First-principles data

[r²SCAN + spin-orbit coupling] Bi₂Sr₂O₇ (space group Imma), electrons (remark: The undoped crystal's own electrons and holes change the coefficient by 10 μV/K or more up to 10¹⁸ per cm³ at 900 K, and the second set's often at heavier doping and lower temperature too. Those values hang on the gap, and on giving electrons and holes the same relaxation time. r2SCAN usually makes a gap too narrow. HSE06 gives these bands a gap of 1.71 eV): Seebeck coefficient at 900 K and a carrier concentration of 1e+18 cm⁻³ = -410 uV/K, Seebeck coefficient at 900 K and a carrier concentration of 1e+19 cm⁻³ = -293 uV/K, Seebeck coefficient at 900 K and a carrier concentration of 1e+20 cm⁻³ = -125 uV/K
[HSE06 + spin-orbit coupling] alpha-AgGaO2 (space group R-3m), electrons: Seebeck coefficient at 900 K and a carrier concentration of 1e+18 cm⁻³ = -516 uV/K, Seebeck coefficient at 900 K and a carrier concentration of 1e+19 cm⁻³ = -320 uV/K, Seebeck coefficient at 900 K and a carrier concentration of 1e+20 cm⁻³ = -143 uV/K
[r²SCAN + spin-orbit coupling] Ti₄CaO₉ (space group P4/n), electrons: Seebeck coefficient at 900 K and a carrier concentration of 1e+18 cm⁻³ = -720 uV/K, Seebeck coefficient at 900 K and a carrier concentration of 1e+19 cm⁻³ = -522 uV/K, Seebeck coefficient at 900 K and a carrier concentration of 1e+20 cm⁻³ = -324 uV/K, Seebeck coefficient at 900 K and a carrier concentration of 1e+21 cm⁻³ = -128 uV/K
[HSE06 + spin-orbit coupling] ZnSnF6 (space group R-3), electrons: Seebeck coefficient at 900 K and a carrier concentration of 1e+18 cm⁻³ = -557 uV/K, Seebeck coefficient at 900 K and a carrier concentration of 1e+19 cm⁻³ = -360 uV/K, Seebeck coefficient at 900 K and a carrier concentration of 1e+20 cm⁻³ = -174 uV/K
[HSE06 + spin-orbit coupling] chalcopyrite GaAgSe₂, electrons: Seebeck coefficient at 900 K and a carrier concentration of 1e+18 cm⁻³ = -375 uV/K, Seebeck coefficient at 900 K and a carrier concentration of 1e+19 cm⁻³ = -190 uV/K, Seebeck coefficient at 900 K and a carrier concentration of 1e+20 cm⁻³ = -65 uV/K
[HSE06 + spin-orbit coupling] B1 TiC, electrons: Seebeck coefficient at 900 K and a carrier concentration of 1e+18 cm⁻³ = -9 uV/K, Seebeck coefficient at 900 K and a carrier concentration of 1e+19 cm⁻³ = -9 uV/K, Seebeck coefficient at 900 K and a carrier concentration of 1e+20 cm⁻³ = -9 uV/K, Seebeck coefficient at 900 K and a carrier concentration of 1e+21 cm⁻³ = -10 uV/K
[r²SCAN + spin-orbit coupling] bowieite (Rh₂S₃), holes (remark: The undoped crystal's own electrons and holes change the coefficient by 10 μV/K or more up to 10¹⁹ per cm³ at 600 K and up to 10²⁰ at 900 K, and the second set's often at heavier doping and lower temperature too. Those values hang on the gap, and on giving electrons and holes the same relaxation time. r2SCAN usually makes a gap too narrow. HSE06 gives these bands a gap of 1.15 eV): Seebeck coefficient at 900 K and a carrier concentration of 1e+18 cm⁻³ = 35 uV/K, Seebeck coefficient at 900 K and a carrier concentration of 1e+19 cm⁻³ = 124 uV/K, Seebeck coefficient at 900 K and a carrier concentration of 1e+20 cm⁻³ = 283 uV/K, Seebeck coefficient at 900 K and a carrier concentration of 1e+21 cm⁻³ = 164 uV/K
[HSE06 + spin-orbit coupling] InBi₃O₆ (space group R-3), holes: Seebeck coefficient at 900 K and a carrier concentration of 1e+18 cm⁻³ = 803 uV/K, Seebeck coefficient at 900 K and a carrier concentration of 1e+19 cm⁻³ = 604 uV/K, Seebeck coefficient at 900 K and a carrier concentration of 1e+20 cm⁻³ = 406 uV/K, Seebeck coefficient at 900 K and a carrier concentration of 1e+21 cm⁻³ = 207 uV/K
[HSE06 + spin-orbit coupling] TcP₃ (space group Pnma), electrons: Seebeck coefficient at 900 K and a carrier concentration of 1e+18 cm⁻³ = -374 uV/K, Seebeck coefficient at 900 K and a carrier concentration of 1e+19 cm⁻³ = -525 uV/K, Seebeck coefficient at 900 K and a carrier concentration of 1e+20 cm⁻³ = -343 uV/K, Seebeck coefficient at 900 K and a carrier concentration of 1e+21 cm⁻³ = -181 uV/K
[HSE06 + spin-orbit coupling] Cr₂CaBaO₈ (space group P-3m1), electrons: Seebeck coefficient at 900 K and a carrier concentration of 1e+18 cm⁻³ = -859 uV/K, Seebeck coefficient at 900 K and a carrier concentration of 1e+19 cm⁻³ = -661 uV/K, Seebeck coefficient at 900 K and a carrier concentration of 1e+20 cm⁻³ = -462 uV/K, Seebeck coefficient at 900 K and a carrier concentration of 1e+21 cm⁻³ = -264 uV/K
[HSE06 + spin-orbit coupling] Al₂InAg₃Se₆ (space group I-4), electrons: Seebeck coefficient at 900 K and a carrier concentration of 1e+18 cm⁻³ = -403 uV/K, Seebeck coefficient at 900 K and a carrier concentration of 1e+19 cm⁻³ = -213 uV/K, Seebeck coefficient at 900 K and a carrier concentration of 1e+20 cm⁻³ = -68 uV/K
[HSE06] PrBi2O4Cl (space group P4/mmm), holes: Seebeck coefficient at 900 K and a carrier concentration of 1e+18 cm⁻³ = 740 uV/K, Seebeck coefficient at 900 K and a carrier concentration of 1e+19 cm⁻³ = 542 uV/K, Seebeck coefficient at 900 K and a carrier concentration of 1e+20 cm⁻³ = 346 uV/K, Seebeck coefficient at 900 K and a carrier concentration of 1e+21 cm⁻³ = 169 uV/K
[r²SCAN + spin-orbit coupling] BaZrAs₂O₈ (space group C2/m), holes: Seebeck coefficient at 900 K and a carrier concentration of 1e+18 cm⁻³ = 835 uV/K, Seebeck coefficient at 900 K and a carrier concentration of 1e+19 cm⁻³ = 637 uV/K, Seebeck coefficient at 900 K and a carrier concentration of 1e+20 cm⁻³ = 439 uV/K, Seebeck coefficient at 900 K and a carrier concentration of 1e+21 cm⁻³ = 242 uV/K
[HSE06 + spin-orbit coupling] Zn₂HgMgSe₄ (space group I-42m), electrons: Seebeck coefficient at 900 K and a carrier concentration of 1e+18 cm⁻³ = -393 uV/K, Seebeck coefficient at 900 K and a carrier concentration of 1e+19 cm⁻³ = -205 uV/K, Seebeck coefficient at 900 K and a carrier concentration of 1e+20 cm⁻³ = -71 uV/K
[r²SCAN + spin-orbit coupling] Cu₂BaP₄ (space group Fddd), electrons (remark: The undoped crystal's own electrons and holes change the coefficient by 10 μV/K or more up to 10²¹ per cm³ at 300 K, up to 10²¹ at 600 K and up to 10²¹ at 900 K, and the second set's often at heavier doping and lower temperature too. Those values, of which some even have their sign reversed, hang on the overlap, and on giving electrons and holes the same relaxation time. r2SCAN can close a real gap. HSE06 gives these bands no gap): Seebeck coefficient at 900 K and a carrier concentration of 1e+18 cm⁻³ = 1 uV/K, Seebeck coefficient at 900 K and a carrier concentration of 1e+19 cm⁻³ = 1 uV/K, Seebeck coefficient at 900 K and a carrier concentration of 1e+20 cm⁻³ = -3 uV/K, Seebeck coefficient at 900 K and a carrier concentration of 1e+21 cm⁻³ = -29 uV/K
[HSE06 + spin-orbit coupling] Ruddlesden-Popper TiYNaO₄ (space group Pbcm), holes: Seebeck coefficient at 900 K and a carrier concentration of 1e+18 cm⁻³ = 775 uV/K, Seebeck coefficient at 900 K and a carrier concentration of 1e+19 cm⁻³ = 577 uV/K, Seebeck coefficient at 900 K and a carrier concentration of 1e+20 cm⁻³ = 382 uV/K, Seebeck coefficient at 900 K and a carrier concentration of 1e+21 cm⁻³ = 212 uV/K
[r²SCAN + spin-orbit coupling] BiCuO2 (space group C2/m), holes (remark: The undoped crystal's own electrons and holes change the coefficient by 10 μV/K or more up to 10¹⁹ per cm³ at 900 K, and the second set's often at heavier doping and lower temperature too. Those values, of which some even have their sign reversed, hang on the gap, and on giving electrons and holes the same relaxation time. r2SCAN usually makes a gap too narrow. HSE06 gives these bands a gap of 1.86 eV): Seebeck coefficient at 900 K and a carrier concentration of 1e+18 cm⁻³ = -249 uV/K, Seebeck coefficient at 900 K and a carrier concentration of 1e+19 cm⁻³ = 578 uV/K, Seebeck coefficient at 900 K and a carrier concentration of 1e+20 cm⁻³ = 447 uV/K, Seebeck coefficient at 900 K and a carrier concentration of 1e+21 cm⁻³ = 252 uV/K
[r²SCAN + spin-orbit coupling] Cs3ZnH5 (space group I4/mcm), holes: Seebeck coefficient at 900 K and a carrier concentration of 1e+18 cm⁻³ = 618 uV/K, Seebeck coefficient at 900 K and a carrier concentration of 1e+19 cm⁻³ = 420 uV/K, Seebeck coefficient at 900 K and a carrier concentration of 1e+20 cm⁻³ = 230 uV/K, Seebeck coefficient at 900 K and a carrier concentration of 1e+21 cm⁻³ = 79 uV/K
[HSE06 + spin-orbit coupling] NiLa₄O₈ (space group Cmmm), electrons: Seebeck coefficient at 900 K and a carrier concentration of 1e+18 cm⁻³ = -766 uV/K, Seebeck coefficient at 900 K and a carrier concentration of 1e+19 cm⁻³ = -568 uV/K, Seebeck coefficient at 900 K and a carrier concentration of 1e+20 cm⁻³ = -369 uV/K, Seebeck coefficient at 900 K and a carrier concentration of 1e+21 cm⁻³ = -169 uV/K
[r²SCAN + spin-orbit coupling] V₂Mg₄O₉ (space group P-3c1), holes: Seebeck coefficient at 900 K and a carrier concentration of 1e+18 cm⁻³ = 842 uV/K, Seebeck coefficient at 900 K and a carrier concentration of 1e+19 cm⁻³ = 644 uV/K, Seebeck coefficient at 900 K and a carrier concentration of 1e+20 cm⁻³ = 446 uV/K, Seebeck coefficient at 900 K and a carrier concentration of 1e+21 cm⁻³ = 246 uV/K
[r²SCAN + spin-orbit coupling] AlSiS (space group R-3m), holes (remark: The undoped crystal's own electrons and holes change the coefficient by 10 μV/K or more up to 10¹⁸ per cm³ at 900 K, and the second set's often at heavier doping and lower temperature too. Those values hang on the gap, and on giving electrons and holes the same relaxation time. r2SCAN usually makes a gap too narrow. HSE06 gives these bands a gap of 1.47 eV): Seebeck coefficient at 900 K and a carrier concentration of 1e+18 cm⁻³ = 590 uV/K, Seebeck coefficient at 900 K and a carrier concentration of 1e+19 cm⁻³ = 422 uV/K, Seebeck coefficient at 900 K and a carrier concentration of 1e+20 cm⁻³ = 224 uV/K, Seebeck coefficient at 900 K and a carrier concentration of 1e+21 cm⁻³ = 54 uV/K
[HSE06 + spin-orbit coupling] Y5ScN6 (space group C2/m), holes: Seebeck coefficient at 900 K and a carrier concentration of 1e+18 cm⁻³ = 619 uV/K, Seebeck coefficient at 900 K and a carrier concentration of 1e+19 cm⁻³ = 474 uV/K, Seebeck coefficient at 900 K and a carrier concentration of 1e+20 cm⁻³ = 282 uV/K, Seebeck coefficient at 900 K and a carrier concentration of 1e+21 cm⁻³ = 125 uV/K
[HSE06 + spin-orbit coupling] AuCsCl₄ (space group C2/c), holes: Seebeck coefficient at 900 K and a carrier concentration of 1e+18 cm⁻³ = 812 uV/K, Seebeck coefficient at 900 K and a carrier concentration of 1e+19 cm⁻³ = 614 uV/K, Seebeck coefficient at 900 K and a carrier concentration of 1e+20 cm⁻³ = 415 uV/K, Seebeck coefficient at 900 K and a carrier concentration of 1e+21 cm⁻³ = 217 uV/K
[HSE06 + spin-orbit coupling] GaBe₂CuTe₄ (space group I-42m), holes: Seebeck coefficient at 900 K and a carrier concentration of 1e+18 cm⁻³ = 594 uV/K, Seebeck coefficient at 900 K and a carrier concentration of 1e+19 cm⁻³ = 398 uV/K, Seebeck coefficient at 900 K and a carrier concentration of 1e+20 cm⁻³ = 217 uV/K, Seebeck coefficient at 900 K and a carrier concentration of 1e+21 cm⁻³ = 87 uV/K
[HSE06 + spin-orbit coupling] Si3As4 (space group P-43m), electrons: Seebeck coefficient at 900 K and a carrier concentration of 1e+18 cm⁻³ = -374 uV/K, Seebeck coefficient at 900 K and a carrier concentration of 1e+19 cm⁻³ = -404 uV/K, Seebeck coefficient at 900 K and a carrier concentration of 1e+20 cm⁻³ = -219 uV/K, Seebeck coefficient at 900 K and a carrier concentration of 1e+21 cm⁻³ = -83 uV/K
[HSE06 + spin-orbit coupling] Li7NbO6 (space group R3), holes: Seebeck coefficient at 900 K and a carrier concentration of 1e+18 cm⁻³ = 836 uV/K, Seebeck coefficient at 900 K and a carrier concentration of 1e+19 cm⁻³ = 638 uV/K, Seebeck coefficient at 900 K and a carrier concentration of 1e+20 cm⁻³ = 441 uV/K, Seebeck coefficient at 900 K and a carrier concentration of 1e+21 cm⁻³ = 253 uV/K
[r²SCAN + spin-orbit coupling] alpha-BeSO₄, holes (remark: The holes are so heavy that they may hop rather than move in bands, which the calculation assumes): Seebeck coefficient at 900 K and a carrier concentration of 1e+18 cm⁻³ = 946 uV/K, Seebeck coefficient at 900 K and a carrier concentration of 1e+19 cm⁻³ = 748 uV/K, Seebeck coefficient at 900 K and a carrier concentration of 1e+20 cm⁻³ = 549 uV/K, Seebeck coefficient at 900 K and a carrier concentration of 1e+21 cm⁻³ = 351 uV/K
[HSE06 + spin-orbit coupling] SnSr₃Te₄ (space group P4/mmm), holes: Seebeck coefficient at 900 K and a carrier concentration of 1e+18 cm⁻³ = 537 uV/K, Seebeck coefficient at 900 K and a carrier concentration of 1e+19 cm⁻³ = 348 uV/K, Seebeck coefficient at 900 K and a carrier concentration of 1e+20 cm⁻³ = 173 uV/K, Seebeck coefficient at 900 K and a carrier concentration of 1e+21 cm⁻³ = 83 uV/K
[HSE06 + spin-orbit coupling] Sr₅OS₄ (space group I4), electrons: Seebeck coefficient at 900 K and a carrier concentration of 1e+18 cm⁻³ = -648 uV/K, Seebeck coefficient at 900 K and a carrier concentration of 1e+19 cm⁻³ = -450 uV/K, Seebeck coefficient at 900 K and a carrier concentration of 1e+20 cm⁻³ = -256 uV/K, Seebeck coefficient at 900 K and a carrier concentration of 1e+21 cm⁻³ = -87 uV/K
[r²SCAN + spin-orbit coupling] ScSb₃S₆ (space group P2₁/m), holes (remark: The undoped crystal's own electrons and holes change the coefficient by 10 μV/K or more up to 10¹⁸ per cm³ at 900 K, and the second set's often at heavier doping and lower temperature too. Those values hang on the gap, and on giving electrons and holes the same relaxation time. r2SCAN usually makes a gap too narrow. HSE06 gives these bands a gap of 1.38 eV): Seebeck coefficient at 900 K and a carrier concentration of 1e+18 cm⁻³ = 440 uV/K, Seebeck coefficient at 900 K and a carrier concentration of 1e+19 cm⁻³ = 432 uV/K, Seebeck coefficient at 900 K and a carrier concentration of 1e+20 cm⁻³ = 238 uV/K, Seebeck coefficient at 900 K and a carrier concentration of 1e+21 cm⁻³ = 60 uV/K
[r²SCAN + spin-orbit coupling] In₂Te₃ (space group Imm2), electrons (remark: The undoped crystal's own electrons and holes change the coefficient by 10 μV/K or more up to 10¹⁹ per cm³ at 900 K, and the second set's often at heavier doping and lower temperature too. Those values hang on the gap, and on giving electrons and holes the same relaxation time. r2SCAN usually makes a gap too narrow. HSE06 gives these bands a gap of 0.86 eV): Seebeck coefficient at 900 K and a carrier concentration of 1e+18 cm⁻³ = -318 uV/K, Seebeck coefficient at 900 K and a carrier concentration of 1e+19 cm⁻³ = -365 uV/K, Seebeck coefficient at 900 K and a carrier concentration of 1e+20 cm⁻³ = -235 uV/K, Seebeck coefficient at 900 K and a carrier concentration of 1e+21 cm⁻³ = -108 uV/K
[HSE06 + spin-orbit coupling] C₈H₈Cl₂N₄Zn (space group Ccce), holes: Seebeck coefficient at 900 K and a carrier concentration of 1e+18 cm⁻³ = 753 uV/K, Seebeck coefficient at 900 K and a carrier concentration of 1e+19 cm⁻³ = 555 uV/K, Seebeck coefficient at 900 K and a carrier concentration of 1e+20 cm⁻³ = 357 uV/K, Seebeck coefficient at 900 K and a carrier concentration of 1e+21 cm⁻³ = 159 uV/K